Crystal & Space group & Case & Functional & Remark & Result & measured \\
\hline
WO3 (tungsten trioxide) & Pm-3m, #221 & +4.5% shear strain between [001] and [110] & DFT (LDA) & - & theoretical band gap 0.5 eV & unstrained WO3 (P21/c): band gap = 2.6 eV \\
ordered Ge0.75Si0.25 & P-4m2, #115 & at 8 GPa & DFT (LDA) & - & theoretical smallest direct gap 0.488 eV & - \\
Rb2TaSI5 & I4mm, #107 & on the lattice of Rb2TaSBr5 & rev-vdW-DF2 & - & theoretical smallest direct gap 0.257 eV & - \\
ordered ZnS0.4Se0.2Te0.4 & R3m, #160 & - & DFT (LDA) & - & E_form -0.6 eV per atom & - \\
NiAu3 & P4/mmm, #123 & -1.5% biaxial strain in the (001) plane & MACE-MPA-0 (machine-learned potential) & - & lowest zone-centre optic mode frequency (negative when imaginary) 55.73 cm⁻¹ & - \\
ordered Hf0.5Ti0.5Au & P4mm, #99 & - & OFR2 & - & V/N 18 Å³/atom & - \\
SrMgPCl & P3m1 & - & DFT-r2SCAN & without LO-TO splitting & ω_max(Γ) 307 cm⁻¹ & - \\
V3C2Si & P63/mmc & on the lattice of Ti3C2Si & r²SCAN+SOC & - & density of states N(E) averaged over approximately E_F ± 0.4 eV 0.823 states/eV per atom & - \\
Mg2HfZrN4 & P2/m & +3.6% biaxial strain in the (010) plane & PET-OMat-S (machine-learned potential) & - & ΔE vs. the undeformed cell 36.09 meV atom⁻¹; mean in-plane stress σ_∥ (positive = tensile) 13.33 GPa & - \\
MoVB4 & P6/mmm, #191 & - & r²SCAN+SOC & - & density of states N(E) averaged over approximately E_F ± 0.2 eV 0.383 states/eV per atom & - \\
RhPd3 & I4/mmm, #139 & - & LDA+SOC & - & magnetization M 0.3 μ_B/atom & - \\
ordered Ga0.2Al0.8As0.4P0.6 & I-4m2, #119 & - & DFT-r2SCAN & - & E_form -0.7 eV per atom & - \\
A15 Zr3Sn & - & - & DFT-PBEsol & without LO-TO splitting & ω_max(Γ) 232 cm⁻¹ & - \\
hexagonal calcium hydride & - & started as Cmcm & DFT-PBEsol & - & isotropic shear modulus μ (Hill approximation) 36.58 GPa; isotropic Young's modulus in the Voigt–Reuss–Hill (VRH) scheme 89.23 GPa; total-energy difference E − E_Pnma 43.15 meV atom⁻¹; polycrystalline Poisson's ratio ν (Hill average) 0.220; speed of sound (longitudinal, polycrystalline) 6.842 km s⁻¹ & - \\
ordered HgSe0.4Te0.6 & R3m, #160 & +0.75% uniaxial strain along [1-100] & DFT-HSE06 & - & V/N 33 Å³/atom & - \\
TiMoGe2Si2 & Amm2, #38 & -1% uniaxial strain along [001] & DFT-HSE06 & - & theoretical band gap 0.0 eV & - \\
Rb2LiIrCl6 & I4/m, #87 & - & PET-MAD-S 1.6 (machine-learned potential) & doubtful & isotropic shear modulus μ (Hill approximation) 15.81 GPa; isotropic Young's modulus in the Voigt–Reuss–Hill (VRH) scheme 39.99 GPa; elastic stiffness c11 51.56 GPa; elastic stiffness c12 13.54 GPa; elastic stiffness c13 20.16 GPa; elastic stiffness c33 44.34 GPa & - \\
Ca3PbS4 & P4/mmm, #123 & at 8 GPa & DFT-r2SCAN & - & lowest zone-centre optic mode frequency (negative when imaginary) 51.46 cm⁻¹ & - \\
Zr2AlN & R3m, #160 & - & DFT-PBEsol & - & 300 K lattice-scattering resistivity in the basal plane 21.11 μΩ·cm; phonon-limited resistivity along the c axis at room temperature 42.02 μΩ·cm; electron-phonon coupling parameter 0.330; electronic MFP λ_e (T = 300 K) 6.928 nm & - \\
Fe2InPb & Imm2 & - & SOGGA11 & - & E_form 0.0 eV per atom & - \\
LiMgSb & P6_3mc, #186 & - & PET-OMat-S+D3(BJ) (machine-learned potential) & - & lowest zone-centre optic mode frequency (negative when imaginary) 60.76 cm⁻¹ & - \\
LuWN3 & P2_1/m, #11 & - & DFT-HSE06 & - & theoretical band gap 2.1 eV & - \\
Sn3S2Se4 & Cm & +1.5% biaxial strain in the (001) plane, other dimensions held & rVV10 & - & theoretical band gap 0.4 eV & - \\
Ni2Cu2Al & I4/mmm, #139 & - & DFT-r2SCAN & - & E_form -0.3 eV per atom & - \\
Ta3Al5 & Cmmm, #65 & - & PET-OMAD-S (machine-learned potential) & - & V/N 16 Å³/atom & - \\
FePd2Cu & P4/mmm & +0.75% uniaxial strain along [001] & optPBE-vdW & - & V/N 14 Å³/atom & - \\
Al3BP4 & P-4m2, #115 & - & DFT-PBEsol & - & isotropic shear modulus μ (Hill approximation) 54.14 GPa; isotropic Young's modulus in the Voigt–Reuss–Hill (VRH) scheme 137.3 GPa; elastic stiffness c11 175.3 GPa; elastic stiffness c12 38.57 GPa; elastic stiffness c13 71.65 GPa & - \\
ZrZnGa2 & P4/mmm, #123 & at 1.5 GPa & DFT-HSE06 & - & V/N 16 Å³/atom & - \\
tetragonal manganese mononitride & - & +1.6% biaxial strain in the (001) plane & WC & - & magnetization M 0.0 μ_B/atom & - \\
Sc4Bi2AsTe & Cmmm, #65 & - & DFT-HSE06 & - & bulk modulus B_0 72 GPa & - \\
D022 WNi3 & - & - & DFT-r2SCAN & - & density of states N(E) averaged over approximately E_F ± 0.2 eV 0.645 states/eV per atom; average Fermi velocity 3.265 10⁵ m/s & - \\
Rb2PbZnF6 & Fm-3m & - & DFT-HSE06 & - & theoretical smallest direct gap 6.298 eV & - \\